InGaZnO4 (amorphous, low density, 5.53 g/cm³), In atom (bonded to 6 O at 2.04 to 2.59 Å), melt-quench model no. 4, without defects; LAK on r²SCAN geometries (remark: such values missed their lab check, which had only other elements; a learned potential made the glass); ¹¹⁵In quadrupole coupling C_Q (eQV_zz/h) -391 MHz
clean m-ZrO2(-111), surface Zr atom (bonded to 6 O and H; 0.9 Å below the adsorbate-free surface's top heavy atom) beside reacted B2H6 (rearranged), adsorption density 0.75 nm⁻²; PBEsol ΔSCF on r²SCAN+rVV10 geometries (remark: its lab check passed, but had no case like this; other products may be lower; less sure for a transition metal in a compound); ΔBE(Zr 3d5/2) vs. the substrate peak 0.00 eV
H-terminated Ge(100)-(2×1) with one H per dimer atom, reaction Ge-H* + AlMe2(OiPr) → Ge-AlMe(OiPr)* + CH4 (ligand exchange on a hydrogen-ended surface), 1.28 nm² supercell; HSE06-D3(BJ)//r²SCAN+rVV10 (remark: not checked against measurements); adsorption energy before reaction (negative if bound) -0.76 eV; ΔE_rxn from the separated reactants to the separated products -1.19 eV; ΔE_rxn from the separated reactants to the adsorbed products, prior to desorption -1.43 eV; ΔE_des of the gaseous product 0.24 eV
bromine-assisted abstraction NH3* + Br* → NH2* + HBr* on Mo(110) precovered with 6.2 Br per nm², supercell area of 1.12 nm²; optB88-vdW//rev-vdW-DF2 (remark: the same calculation in rev-vdW-DF2 missed its lab check on clean surfaces' barriers; the barrier may be too high, as the path starts above the reactants' lowest state); activation energy relative to the separately adsorbed reactants 2.22 eV; activation energy of the reverse reaction from the separately adsorbed products 0.60 eV